DFT results

TaSi<sub>3</sub>C<sub>4</sub> (P3m1, #156) | DFT (PBE) | volume: 11.4 Å³/atom